Relaxed structures from a DFT study of an N vacancy near the interface of h-BN on monolayer WSe2

They can include metastable forms and reference structures, such as a clean host or a free molecule. Learned potentials proposed many of the starting structures, and made any amorphous part.

A periodic cell (B84N83Se32W16, net moment 1 μB), relaxed in r2SCAN+rVV10:
215
Lattice="13.1978 0 0 0 11.4296 0 0 0 16.7688" pbc="T T T"
Se 0.843 1.786 1.578
Se 4.143 1.784 1.58
Se 7.439 1.785 1.576
Se 10.742 1.786 1.578
Se 2.489 4.638 1.581
Se 5.791 4.642 1.581
Se 9.09 4.638 1.576
Se 12.389 4.643 1.583
Se 0.844 7.496 1.58
Se 4.141 7.497 1.58
Se 7.443 7.496 1.58
Se 10.74 7.494 1.574
Se 2.493 10.358 1.579
Se 5.789 10.352 1.578
Se 9.089 10.358 1.574
Se 12.389 10.354 1.573
W 2.492 0.833 3.244
W 5.792 0.828 3.243
W 9.091 0.834 3.239
W 12.392 0.829 3.241
W 0.841 3.688 3.247
W 4.141 3.688 3.246
W 7.444 3.69 3.242
W 10.738 3.691 3.247
W 2.493 6.543 3.246
W 5.792 6.546 3.245
W 9.094 6.54 3.245
W 12.389 6.548 3.245
W 0.842 9.403 3.242
W 4.141 9.402 3.245
W 7.442 9.403 3.242
W 10.74 9.401 3.235
Se 0.84 1.782 4.91
Se 4.143 1.782 4.909
Se 7.442 1.785 4.906
Se 10.741 1.782 4.905
Se 2.489 4.638 4.913
Se 5.793 4.641 4.91
Se 9.092 4.642 4.92
Se 12.387 4.644 4.915
Se 0.843 7.499 4.908
Se 4.142 7.498 4.912
Se 7.444 7.496 4.908
Se 10.738 7.497 4.907
Se 2.49 10.357 4.908
Se 5.791 10.352 4.908
Se 9.094 10.358 4.902
Se 12.386 10.351 4.903
B 10.291 6.536 8.019
N 11.687 6.818 8.221
N 9.357 7.613 8.211
B 9.344 0.014 8.325
N 10.752 0.313 8.308
B 6.984 0.835 8.336
N 8.399 1.1 8.318
B 11.212 1.688 8.317
N 6.052 1.936 8.338
B 8.866 2.455 8.306
N 10.259 2.787 8.305
N 7.966 3.569 8.318
B 12.63 5.749 8.345
B 7.952 7.36 8.335
B 12.167 8.189 8.281
N 0.385 8.462 8.344
B 9.823 8.989 8.281
N 11.23 9.281 8.269
B 11.697 10.651 8.309
N 13.111 10.923 8.348
B 2.741 0.031 8.373
N 4.159 0.3 8.358
B 0.377 0.859 8.359
N 1.794 1.125 8.369
B 4.63 1.665 8.355
N 12.622 1.953 8.357
B 2.255 2.49 8.373
N 3.68 2.756 8.374
B 6.538 3.297 8.35
B 13.059 3.323 8.396
N 1.295 3.58 8.382
B 4.169 4.111 8.398
B 10.631 4.185 8.415
N 5.595 4.378 8.411
N 12.081 4.42 8.438
B 1.797 4.93 8.387
B 8.537 4.894 8.427
N 3.221 5.196 8.399
B 6.103 5.722 8.413
N 0.851 6.015 8.368
N 7.553 5.979 8.425
B 3.71 6.551 8.385
N 5.14 6.811 8.391
B 1.334 7.373 8.356
N 2.756 7.64 8.368
B 5.588 8.18 8.378
N 7.003 8.447 8.368
B 3.22 9.004 8.375
N 4.637 9.27 8.366
B 0.856 9.828 8.364
B 7.465 9.812 8.358
N 2.273 10.096 8.39
N 8.879 10.077 8.35
B 5.103 10.635 8.359
N 6.518 10.903 8.359
N 2.739 0.025 11.63
N 9.338 0.025 11.606
B 4.153 0.297 11.631
B 10.752 0.297 11.609
N 0.382 0.842 11.623
N 6.981 0.842 11.62
B 1.796 1.114 11.631
B 8.395 1.114 11.617
N 4.625 1.658 11.633
N 11.223 1.658 11.618
B 6.039 1.93 11.63
B 12.637 1.93 11.626
N 2.268 2.474 11.636
N 8.867 2.474 11.623
B 3.682 2.747 11.638
B 10.281 2.747 11.628
N 6.51 3.29 11.635
N 13.109 3.291 11.632
B 1.325 3.563 11.636
B 7.924 3.563 11.636
N 4.153 4.107 11.641
N 10.752 4.106 11.637
B 5.567 4.379 11.642
B 12.166 4.379 11.631
N 1.796 4.924 11.637
N 8.395 4.923 11.642
B 3.211 5.196 11.641
B 9.809 5.195 11.624
N 6.039 5.74 11.641
N 12.637 5.74 11.622
B 0.853 6.012 11.629
B 7.453 6.012 11.636
N 3.682 6.557 11.64
N 10.28 6.556 11.605
B 5.096 6.829 11.64
B 11.694 6.828 11.608
N 1.325 7.373 11.625
N 7.924 7.373 11.621
B 2.739 7.645 11.634
B 9.338 7.644 11.607
N 5.567 8.189 11.634
N 12.166 8.189 11.601
B 0.382 8.461 11.615
B 6.982 8.461 11.624
N 3.211 9.005 11.632
N 9.809 9.005 11.597
B 4.625 9.278 11.633
B 11.223 9.277 11.599
N 0.854 9.822 11.618
N 7.453 9.822 11.615
B 2.268 10.094 11.628
B 8.867 10.094 11.606
N 5.096 10.638 11.629
N 11.695 10.638 11.603
B 6.51 10.91 11.622
B 13.109 10.91 11.615
B 2.741 0.022 14.892
B 9.34 0.022 14.883
N 4.155 0.295 14.906
N 10.754 0.295 14.895
B 0.385 0.839 14.896
B 6.984 0.839 14.896
N 1.799 1.111 14.901
N 8.398 1.111 14.895
B 4.626 1.656 14.905
B 11.225 1.656 14.897
N 6.04 1.928 14.905
N 12.639 1.928 14.901
B 2.27 2.472 14.908
B 8.869 2.472 14.902
N 3.683 2.745 14.9
N 10.282 2.745 14.892
B 6.512 3.289 14.898
B 13.11 3.289 14.896
N 1.327 3.561 14.913
N 7.926 3.561 14.91
B 4.155 4.105 14.889
B 10.754 4.105 14.88
N 5.569 4.377 14.876
N 12.168 4.377 14.87
B 1.799 4.921 14.906
B 8.398 4.921 14.902
N 3.213 5.194 14.895
N 9.812 5.194 14.886
B 6.041 5.737 14.895
B 12.64 5.737 14.889
N 0.856 6.01 14.905
N 7.455 6.01 14.905
B 3.684 6.554 14.903
B 10.283 6.554 14.892
N 5.099 6.826 14.905
N 11.698 6.826 14.893
B 1.327 7.371 14.901
B 7.926 7.371 14.899
N 2.741 7.643 14.906
N 9.34 7.643 14.895
B 5.569 8.187 14.906
B 12.168 8.187 14.896
N 0.384 8.46 14.89
N 6.983 8.46 14.893
B 3.212 9.004 14.897
B 9.811 9.003 14.885
N 4.626 9.275 14.911
N 11.225 9.275 14.898
B 0.856 9.82 14.879
B 7.455 9.82 14.878
N 2.27 10.091 14.87
N 8.868 10.091 14.861
B 5.098 10.636 14.903
B 11.697 10.636 14.893
N 6.513 10.909 14.886
N 13.112 10.909 14.882

A periodic cell (B84N83Se32W16, charge +1), relaxed in r2SCAN+rVV10:
215
Lattice="13.1978 0 0 0 11.4296 0 0 0 16.7688" pbc="T T T"
Se 1.51 2.294 1.574
Se 4.81 2.292 1.574
Se 8.11 2.296 1.579
Se 11.408 2.295 1.578
Se 6.46 5.148 1.578
Se 13.054 5.147 1.579
Se 3.16 5.151 1.575
Se 9.759 5.152 1.586
Se 1.509 8.006 1.574
Se 4.811 8.008 1.574
Se 8.111 8.006 1.579
Se 11.407 8.007 1.579
Se 3.158 10.863 1.573
Se 6.461 10.866 1.575
Se 9.757 10.864 1.576
Se 13.058 10.866 1.575
W 3.161 1.339 3.239
W 6.46 1.341 3.241
W 9.76 1.34 3.243
W 13.061 1.342 3.241
W 1.512 4.198 3.241
W 4.809 4.196 3.241
W 8.109 4.198 3.248
W 11.409 4.197 3.249
W 3.161 7.056 3.239
W 6.46 7.055 3.242
W 9.76 7.057 3.249
W 13.06 7.054 3.242
W 1.511 9.912 3.239
W 4.81 9.913 3.239
W 8.109 9.913 3.242
W 11.41 9.914 3.242
Se 1.513 2.293 4.904
Se 4.808 2.291 4.904
Se 8.108 2.29 4.907
Se 11.41 2.288 4.908
Se 6.453 5.149 4.907
Se 13.061 5.149 4.908
Se 3.16 5.152 4.904
Se 9.758 5.151 4.918
Se 1.512 8.008 4.905
Se 4.809 8.01 4.904
Se 8.106 8.01 4.908
Se 11.413 8.011 4.908
Se 3.158 10.863 4.903
Se 6.458 10.866 4.904
Se 9.757 10.863 4.906
Se 13.062 10.866 4.904
N 10.083 2.643 8.349
B 6.333 3.155 8.349
N 5.393 4.235 8.348
N 11.939 4.254 8.346
B 9.632 8.851 8.35
N 2.079 9.947 8.35
N 8.688 9.938 8.35
N 3.972 0.156 8.361
N 10.566 0.166 8.36
B 0.196 0.697 8.367
B 6.797 0.697 8.368
N 1.607 0.971 8.354
N 8.216 0.971 8.354
B 4.442 1.518 8.356
B 11.039 1.526 8.354
N 5.866 1.795 8.356
N 12.445 1.794 8.356
B 2.076 2.332 8.354
B 8.681 2.321 8.35
N 3.495 2.605 8.354
B 12.911 3.148 8.351
N 1.124 3.424 8.357
N 7.776 3.443 8.351
B 3.968 3.962 8.364
B 10.552 3.978 8.353
B 1.611 4.778 8.372
B 8.232 4.781 8.36
N 3.026 5.049 8.388
B 5.866 5.587 8.352
B 12.459 5.598 8.353
N 0.662 5.867 8.364
N 7.314 5.857 8.357
B 3.503 6.407 8.368
B 10.091 6.394 8.356
N 4.927 6.676 8.354
N 11.481 6.654 8.351
B 1.141 7.229 8.357
B 7.737 7.233 8.354
N 2.557 7.496 8.357
N 9.16 7.458 8.351
B 5.383 8.043 8.354
B 11.971 8.042 8.352
N 0.185 8.308 8.354
N 6.803 8.311 8.355
B 3.026 8.86 8.352
N 4.443 9.131 8.358
N 11.035 9.129 8.356
B 0.664 9.675 8.364
B 7.27 9.678 8.365
B 4.913 10.494 8.371
B 11.51 10.5 8.37
N 6.33 10.766 8.389
N 12.919 10.767 8.387
B 2.554 11.31 8.353
B 9.157 11.305 8.353
B 3.962 0.152 11.632
B 10.561 0.151 11.626
N 0.191 0.697 11.625
N 6.79 0.696 11.623
B 1.606 0.969 11.631
B 8.203 0.967 11.624
N 4.434 1.513 11.627
N 11.032 1.513 11.617
B 5.847 1.784 11.628
B 12.447 1.784 11.626
N 2.077 2.329 11.626
N 8.676 2.329 11.61
B 3.491 2.601 11.63
B 10.089 2.6 11.617
N 6.319 3.146 11.617
N 12.918 3.146 11.617
B 1.135 3.418 11.628
B 7.732 3.417 11.617
N 3.963 3.962 11.625
N 10.561 3.962 11.6
B 5.375 4.234 11.626
B 11.977 4.234 11.617
N 1.606 4.779 11.623
N 8.204 4.778 11.6
B 3.02 5.051 11.63
B 9.618 5.05 11.611
N 5.848 5.595 11.617
N 12.446 5.595 11.61
B 0.664 5.867 11.625
B 7.26 5.868 11.617
N 3.491 6.412 11.626
N 10.09 6.411 11.6
B 4.904 6.684 11.628
B 11.505 6.684 11.617
N 1.134 7.228 11.624
N 7.733 7.227 11.61
B 2.549 7.501 11.631
B 9.146 7.501 11.617
N 5.376 8.044 11.623
N 11.975 8.044 11.617
B 0.192 8.317 11.628
B 6.789 8.317 11.625
N 3.019 8.861 11.628
N 9.618 8.86 11.616
B 4.433 9.133 11.631
B 11.032 9.133 11.625
N 0.663 9.677 11.626
N 7.261 9.677 11.622
B 2.077 9.949 11.632
B 8.675 9.949 11.626
N 4.905 10.493 11.627
N 11.503 10.493 11.623
B 6.318 10.765 11.629
B 12.918 10.765 11.63
N 2.548 11.31 11.628
N 9.147 11.309 11.62
N 3.963 0.146 14.893
N 10.562 0.147 14.889
B 0.192 0.689 14.887
B 6.791 0.689 14.886
N 1.606 0.962 14.899
N 8.205 0.962 14.895
B 4.434 1.507 14.898
B 11.033 1.507 14.895
N 5.849 1.778 14.896
N 12.448 1.778 14.895
B 2.077 2.323 14.901
B 8.676 2.323 14.896
N 3.491 2.595 14.9
N 10.089 2.595 14.893
B 6.319 3.139 14.901
B 12.919 3.139 14.901
N 1.134 3.412 14.895
N 7.733 3.412 14.891
B 3.962 3.956 14.89
B 10.561 3.956 14.886
N 5.376 4.228 14.902
N 11.975 4.228 14.899
B 1.606 4.772 14.884
B 8.205 4.773 14.879
N 3.02 5.044 14.865
N 9.619 5.044 14.858
B 5.848 5.588 14.898
B 12.447 5.588 14.897
N 0.664 5.861 14.89
N 7.263 5.861 14.886
B 3.491 6.404 14.887
B 10.09 6.404 14.882
N 4.905 6.676 14.897
N 11.504 6.677 14.893
B 1.135 7.222 14.898
B 7.734 7.222 14.894
N 2.549 7.493 14.898
N 9.148 7.493 14.891
B 5.376 8.038 14.9
B 11.975 8.038 14.898
N 0.191 8.31 14.898
N 6.79 8.31 14.897
B 3.02 8.854 14.905
B 9.619 8.854 14.9
N 4.434 9.127 14.897
N 11.033 9.127 14.894
B 0.663 9.671 14.891
B 7.261 9.671 14.889
N 2.077 9.942 14.906
N 8.676 9.943 14.902
B 4.906 10.487 14.885
B 11.505 10.488 14.883
N 6.319 10.759 14.865
N 12.918 10.759 14.865
B 2.549 11.303 14.902
B 9.148 11.303 14.898

A periodic cell (B84N83Se32W16, charge -1), relaxed in r2SCAN+rVV10:
215
Lattice="13.1978 0 0 0 11.4296 0 0 0 16.7688" pbc="T T T"
Se 0.756 1.982 1.59
Se 4.057 1.972 1.592
Se 7.35 1.986 1.591
Se 10.656 1.983 1.593
Se 2.401 4.831 1.585
Se 5.709 4.826 1.598
Se 9.014 4.84 1.556
Se 12.292 4.834 1.603
Se 0.754 7.684 1.595
Se 4.056 7.688 1.594
Se 7.361 7.681 1.597
Se 10.649 7.676 1.587
Se 2.402 10.549 1.59
Se 5.708 10.54 1.582
Se 12.299 10.548 1.581
Se 9.005 10.552 1.584
W 9.001 1.028 3.248
W 7.396 3.904 3.249
W 10.657 9.591 3.242
W 2.403 1.024 3.253
W 5.702 1.01 3.252
W 12.309 1.021 3.251
W 0.763 3.886 3.258
W 4.042 3.877 3.256
W 10.619 3.899 3.265
W 2.407 6.727 3.257
W 5.706 6.731 3.256
W 9.013 6.701 3.265
W 12.296 6.74 3.265
W 0.748 9.596 3.251
W 4.061 9.601 3.254
W 7.358 9.597 3.252
Se 0.754 1.978 4.921
Se 4.057 1.97 4.916
Se 7.355 1.986 4.911
Se 10.653 1.974 4.912
Se 2.404 4.831 4.933
Se 5.712 4.825 4.915
Se 12.286 4.837 4.937
Se 0.76 7.691 4.917
Se 4.058 7.689 4.918
Se 7.359 7.685 4.915
Se 10.648 7.674 4.936
Se 2.4 10.549 4.917
Se 5.709 10.542 4.923
Se 12.297 10.545 4.916
Se 9.011 10.553 4.909
Se 9.029 4.852 4.989
B 10.316 6.474 7.881
N 11.712 6.764 8.149
N 9.383 7.554 8.149
B 12.189 8.13 8.246
B 9.847 8.926 8.241
N 11.255 9.227 8.236
N 10.774 0.26 8.29
B 7.007 0.777 8.332
N 8.42 1.038 8.301
B 11.229 1.641 8.3
N 6.076 1.879 8.341
B 8.888 2.396 8.279
N 10.277 2.734 8.279
B 6.569 3.243 8.343
N 7.994 3.511 8.296
B 12.647 5.696 8.32
B 7.985 7.298 8.322
N 0.409 8.408 8.348
N 8.904 10.017 8.334
B 11.719 10.597 8.292
N 13.133 10.87 8.348
B 9.367 11.385 8.305
N 4.182 0.246 8.367
B 0.396 0.809 8.359
N 1.815 1.073 8.374
B 4.654 1.612 8.365
N 12.641 1.903 8.359
B 2.274 2.441 8.385
N 3.703 2.703 8.395
B 13.068 3.279 8.4
N 1.313 3.53 8.398
B 4.197 4.058 8.412
B 10.614 4.159 8.393
N 5.624 4.322 8.42
N 12.09 4.375 8.439
B 8.606 4.832 8.421
B 1.819 4.879 8.4
N 3.247 5.142 8.417
B 6.144 5.665 8.42
N 7.594 5.919 8.434
N 0.874 5.963 8.372
B 3.74 6.495 8.397
N 5.171 6.754 8.403
B 1.358 7.319 8.361
N 2.782 7.584 8.382
B 5.617 8.123 8.392
N 7.031 8.388 8.383
B 3.245 8.949 8.385
N 4.663 9.214 8.383
B 0.878 9.773 8.366
B 7.49 9.752 8.357
N 2.297 10.041 8.397
B 5.127 10.579 8.368
N 6.542 10.844 8.366
B 2.763 11.408 8.377
B 4.178 0.241 11.636
B 10.777 0.241 11.599
N 0.407 0.785 11.623
N 7.006 0.786 11.619
B 1.821 1.058 11.634
B 8.421 1.058 11.61
N 4.649 1.602 11.638
N 11.248 1.601 11.612
B 6.064 1.874 11.631
B 12.662 1.874 11.622
N 2.293 2.418 11.642
N 8.892 2.418 11.617
B 3.707 2.691 11.643
B 10.306 2.691 11.62
N 6.535 3.234 11.637
N 13.134 3.234 11.632
B 1.349 3.507 11.639
B 7.949 3.507 11.631
N 10.778 4.05 11.634
N 4.178 4.051 11.648
B 5.593 4.323 11.644
B 12.19 4.323 11.625
N 1.821 4.867 11.643
N 8.419 4.867 11.641
B 3.235 5.14 11.647
B 9.834 5.138 11.607
N 6.063 5.684 11.646
N 12.662 5.684 11.619
B 0.877 5.956 11.629
B 7.479 5.955 11.633
N 3.707 6.5 11.648
N 10.305 6.499 11.589
B 5.121 6.772 11.644
B 11.718 6.771 11.595
N 1.35 7.317 11.628
N 7.949 7.317 11.618
B 2.764 7.589 11.638
B 9.364 7.587 11.593
N 5.592 8.133 11.639
N 12.191 8.133 11.592
B 0.407 8.405 11.611
B 7.007 8.405 11.622
N 3.236 8.949 11.639
N 9.835 8.949 11.585
B 4.65 9.221 11.637
B 11.248 9.221 11.587
N 0.878 9.766 11.617
N 7.478 9.766 11.613
B 2.292 10.038 11.631
B 8.892 10.038 11.597
N 5.121 10.582 11.633
N 11.72 10.582 11.595
B 6.535 10.854 11.621
B 13.133 10.854 11.611
N 2.764 11.399 11.636
N 9.363 11.399 11.598
N 4.181 0.239 14.912
N 10.78 0.239 14.895
B 0.411 0.784 14.9
B 7.01 0.784 14.899
N 1.825 1.056 14.91
N 8.424 1.056 14.899
B 4.652 1.601 14.906
B 11.251 1.601 14.894
N 6.066 1.872 14.903
N 12.665 1.872 14.899
B 2.296 2.417 14.911
B 8.896 2.417 14.898
N 3.71 2.69 14.893
N 10.309 2.69 14.878
B 6.538 3.233 14.899
B 13.137 3.233 14.898
N 1.353 3.505 14.913
N 7.952 3.505 14.903
B 4.182 4.05 14.891
B 10.781 4.05 14.873
N 5.596 4.321 14.882
N 12.195 4.321 14.872
B 1.825 4.866 14.911
B 8.425 4.866 14.896
N 3.24 5.138 14.897
N 9.839 5.138 14.872
B 6.067 5.681 14.903
B 12.666 5.681 14.894
N 0.882 5.954 14.909
N 7.481 5.954 14.904
B 3.711 6.498 14.911
B 10.309 6.498 14.887
N 5.125 6.77 14.914
N 11.724 6.77 14.893
B 1.353 7.315 14.903
B 7.952 7.315 14.894
N 2.767 7.587 14.908
N 9.366 7.587 14.886
B 5.596 8.131 14.908
B 12.194 8.131 14.893
N 0.41 8.404 14.881
N 7.009 8.404 14.883
B 3.239 8.948 14.903
B 9.837 8.947 14.883
N 4.653 9.22 14.913
N 11.252 9.22 14.892
B 0.882 9.764 14.879
B 7.481 9.764 14.876
N 2.296 10.035 14.878
N 8.895 10.035 14.863
B 5.125 10.581 14.907
B 11.724 10.581 14.892
N 6.539 10.853 14.885
N 13.138 10.853 14.88
B 2.768 11.396 14.903
B 9.366 11.396 14.888

A periodic cell (B84N83Se32W16, net moment 1 μB), relaxed in r2SCAN+rVV10:
215
Lattice="13.1978 0 0 0 11.4296 0 0 0 16.7688" pbc="T T T"
Se 2.656 0.691 1.579
Se 5.955 0.697 1.58
Se 9.253 0.692 1.579
Se 12.554 0.695 1.575
Se 1.011 3.55 1.577
Se 4.308 3.55 1.58
Se 7.608 3.551 1.583
Se 10.902 3.552 1.575
Se 2.655 6.41 1.581
Se 5.955 6.404 1.583
Se 9.253 6.408 1.578
Se 12.551 6.405 1.581
Se 1.007 9.263 1.578
Se 4.309 9.263 1.58
Se 7.606 9.264 1.578
Se 10.906 9.262 1.578
W 2.659 2.596 3.243
W 5.958 2.599 3.247
W 9.258 2.597 3.246
W 12.555 2.599 3.237
W 1.007 5.454 3.244
W 4.304 5.454 3.246
W 7.61 5.456 3.249
W 10.899 5.455 3.247
W 2.657 8.314 3.245
W 5.958 8.311 3.245
W 9.256 8.309 3.242
W 12.556 8.311 3.244
W 1.006 11.169 3.242
W 4.307 11.169 3.244
W 7.604 11.17 3.244
W 10.906 11.17 3.242
Se 2.654 0.69 4.908
Se 5.955 0.695 4.911
Se 9.255 0.69 4.907
Se 12.553 0.697 4.905
Se 1.007 3.546 4.906
Se 4.306 3.549 4.912
Se 7.61 3.55 4.916
Se 10.905 3.551 4.909
Se 2.653 6.411 4.91
Se 5.954 6.406 4.91
Se 9.256 6.406 4.922
Se 12.551 6.406 4.909
Se 1.005 9.265 4.91
Se 4.309 9.264 4.909
Se 7.608 9.263 4.908
Se 10.906 9.264 4.907
B 10.229 4.419 8.013
N 9.765 3.073 8.213
N 11.627 4.689 8.217
B 8.825 0.331 8.341
N 10.237 0.605 8.343
B 13.063 1.142 8.332
N 1.28 1.421 8.346
B 10.709 1.97 8.283
N 12.121 2.235 8.283
B 8.367 2.795 8.337
B 12.583 3.597 8.295
B 12.107 6.034 8.338
B 5.553 6.053 8.334
N 6.982 6.328 8.32
N 4.594 7.138 8.334
B 7.396 7.699 8.311
N 8.812 7.917 8.313
B 5.047 8.505 8.347
N 6.459 8.782 8.324
B 9.289 9.29 8.343
B 6.936 10.14 8.343
N 8.353 10.394 8.334
B 2.225 0.333 8.361
N 3.645 0.617 8.375
B 6.476 1.164 8.374
N 7.89 1.433 8.355
B 4.128 1.983 8.371
N 5.554 2.27 8.378
B 1.753 2.784 8.362
N 3.174 3.062 8.368
B 6.048 3.638 8.397
N 0.801 3.871 8.37
N 7.489 3.934 8.437
B 3.653 4.421 8.368
N 5.078 4.7 8.368
B 1.28 5.229 8.37
B 8.006 5.308 8.425
N 2.7 5.503 8.369
N 0.326 6.311 8.373
B 9.673 6.757 8.42
B 3.173 6.864 8.355
N 11.107 7.068 8.421
B 0.8 7.67 8.376
N 2.22 7.949 8.361
B 11.608 8.453 8.405
N 13.034 8.742 8.382
B 2.69 9.313 8.37
N 4.104 9.592 8.383
N 10.695 9.565 8.399
B 0.322 10.111 8.37
N 1.742 10.397 8.363
B 11.173 10.934 8.373
B 4.582 10.954 8.381
N 5.998 11.231 8.375
N 12.586 11.207 8.366
N 2.218 0.343 11.627
N 8.817 0.343 11.619
B 3.632 0.615 11.631
B 10.231 0.615 11.615
N 6.46 1.159 11.629
N 13.059 1.16 11.614
B 1.275 1.431 11.622
B 7.874 1.432 11.623
N 4.103 1.976 11.632
N 10.702 1.976 11.604
B 5.517 2.248 11.633
B 12.116 2.248 11.607
N 1.746 2.792 11.621
N 8.345 2.792 11.62
B 3.16 3.064 11.63
B 9.759 3.065 11.609
N 5.988 3.609 11.634
N 12.587 3.609 11.605
B 0.803 3.881 11.617
B 7.403 3.881 11.632
N 3.632 4.425 11.63
N 10.23 4.426 11.607
B 5.046 4.697 11.634
B 11.644 4.697 11.611
N 1.275 5.241 11.623
N 7.873 5.242 11.64
B 2.689 5.514 11.629
B 9.287 5.514 11.625
N 5.517 6.058 11.632
N 12.116 6.058 11.622
B 0.332 6.33 11.626
B 6.931 6.33 11.636
N 3.16 6.874 11.63
N 9.759 6.875 11.641
B 4.574 7.146 11.63
B 11.173 7.146 11.633
N 0.804 7.691 11.631
N 7.403 7.691 11.629
B 2.218 7.963 11.631
B 8.817 7.963 11.635
N 5.046 8.507 11.627
N 11.645 8.507 11.633
B 6.46 8.779 11.628
B 13.059 8.779 11.632
N 2.689 9.323 11.631
N 9.288 9.323 11.629
B 4.103 9.595 11.63
B 10.702 9.595 11.63
N 0.332 10.14 11.628
N 6.931 10.14 11.626
B 1.746 10.412 11.63
B 8.345 10.412 11.625
N 4.574 10.956 11.63
N 11.173 10.956 11.621
B 5.988 11.228 11.629
B 12.587 11.228 11.622
B 2.221 0.339 14.9
B 8.82 0.339 14.898
N 3.636 0.611 14.893
N 10.235 0.611 14.887
B 6.463 1.154 14.903
B 13.062 1.154 14.897
N 1.278 1.427 14.901
N 7.876 1.427 14.903
B 4.106 1.971 14.905
B 10.705 1.971 14.897
N 5.52 2.244 14.91
N 12.119 2.244 14.901
B 1.748 2.788 14.89
B 8.347 2.788 14.89
N 3.163 3.059 14.903
N 9.761 3.059 14.896
B 5.992 3.605 14.897
B 12.591 3.605 14.889
N 0.806 3.877 14.867
N 7.405 3.877 14.873
B 3.635 4.42 14.9
B 10.233 4.42 14.894
N 5.049 4.693 14.905
N 11.648 4.693 14.897
B 1.278 5.236 14.881
B 7.877 5.236 14.883
N 2.692 5.508 14.889
N 9.291 5.508 14.886
B 5.521 6.054 14.904
B 12.119 6.054 14.899
N 0.336 6.325 14.891
N 6.935 6.325 14.895
B 3.163 6.869 14.904
B 9.762 6.869 14.902
N 4.577 7.142 14.908
N 11.176 7.142 14.904
B 0.806 7.686 14.905
B 7.406 7.686 14.906
N 2.221 7.959 14.911
N 8.82 7.959 14.91
B 5.048 8.503 14.896
B 11.647 8.503 14.893
N 6.462 8.774 14.905
N 13.061 8.774 14.902
B 2.692 9.319 14.897
B 9.291 9.319 14.895
N 4.106 9.591 14.874
N 10.704 9.591 14.87
B 0.335 10.135 14.898
B 6.934 10.135 14.9
N 1.749 10.408 14.902
N 8.348 10.408 14.902
B 4.578 10.951 14.884
B 11.176 10.951 14.878
N 5.992 11.223 14.889
N 12.591 11.223 14.884
